AlMe3 adsorbed on TiN(111), with a full layer of F in the places of the next N, coverage 1.08 per nm², intact by r²SCAN+rVV10 (remark: an idealized termination) -> shortest bond from adsorbate Al to surface F 2.26 Å
AlMe2Cl adsorbed on fluorinated rutile SnO2(110), with 4.7 terminal F and 4.7 bridging F per nm², coverage 0.78 per nm², reacted: its Al on 2 F, rearranged, and in the adsorbate 1 Al-C bond opened and 1 C-C bond formed by r²SCAN+rVV10 (remark: electrons probably enter the slab's conduction band, so it's sensitive to the cell and method) -> shortest bond from adsorbate Al to surface F 1.69 Å
AlCl3 adsorbed on α-cristobalite SiO2(101) with 4.9 F per nm², coverage 0.61 per nm², intact by r²SCAN+rVV10 -> shortest bond from adsorbate Al to surface F 1.98 Å, largest change in Al-Cl bond length on adsorption 0.038 Å